Calculated properties

W₂MoS₆, neutral S_Mo in a sheet, 36-atom simulation cell by DFT (PBEsol) => electron affinity 4.85 eV
CsI, (110) slab, roughly 11 Å in thickness, outermost Cs sites occupied by Tl by r2SCAN+D4 => electron affinity 2.89 eV
Bi₂Sb₂Se₃Te₃, freestanding sheet by DFT (PBE) (remark: doubtful) => electron affinity 4.71 eV
CdCl₂ in R3̄m, freestanding sheet, 2 ML by r2SCAN+D3(BJ) => electron affinity 4.00 eV